{"formula": "rhombohedral tetraaluminium tricarbide", "sg": "R-3m, No. 166", "xc": "HSE06, of the electrons alone, at long wavelengths", "n_max − n_min": 0.186, "optical index n": 2.652, "lab value": "refractive index 2.7 (hexagonal, at 589 nm)"}